Simulation summary

Within r2SCAN, the 14 O atoms (those within 4 Å of the defect) at an O vacancy holding one H (charge -1; as H on metal; the missing O was bonded to 1 In, 1 Ga and 1 Zn; nearest metals In at 1.9 Å, Ga at 2.0 Å, Zn at 2.4 Å, In at 2.5 Å and Ga at 3.0 Å) in amorphous 3:2:1 indium-gallium-zinc oxide (remark: not checked against measurements; a learned potential made the glass; it may ionize in a larger cell; metals trap two of the electrons, and in HSE06 such forms are almost never as stable as charge +1; includes a lasting rearrangement of the glass; without the cell's charged background, about 0.2 eV higher per unit of positive charge) is found to have a site-averaged initial-state O 1s CLBE shift relative to the same sites without the defect of 0.08 eV.

The S(N)-Zn(Ga) complex in gallium nitride (charge 0, atom: S with 3 Ga at 2.23 to 2.24 Å and 1 Zn at 2.27 Å, part of the defect) was studied in r2SCAN ΔSCF (remark: such values missed their lab check, which had only other elements), where its S 2p binding energy minus that of sulfur substituting for nitrogen in charge state +1 equals -0.70 eV, its S 2p initial-state CLS vs. S_N (q = +1) equals -0.73 eV and its final-state contribution to the S 2p core-level shift relative to S on the N site in charge state +1 equals 0.03 eV.

The band of the rock of BH2 bonded to two Si (mixed with the twist of BH2 bonded to two Si; one mode per cell) at the reacting site after the step B2H6(g) → BH3* + BH3(g) (at the two atoms of one dimer (bare Si and bare Si)) on (001) face of silicon (2×1 structure, rest of the surface covered with H) (cell area 2.4 nm²) was studied in r2SCAN+rVV10 (remark: not checked against measurements; the product may have lower forms), where its infrared intensity per cell for polarization perpendicular to the surface equals 0.0 km/mol.

Within ωB97M-V/C-PCM//B3LYP-D4 with no outer waters, the binding of C6H6NO6³⁻ to [Ce(H2O)8]³⁺ in water to give [Ce(C6H6NO6)(H2O)5] and 3 H2O (ligand, in any protonation state: nitrilotriacetate) (remark: the same calculation in ωB97M-V/SMD missed its lab check) is found to have a lg K for complex formation at 25 °C of 47.0.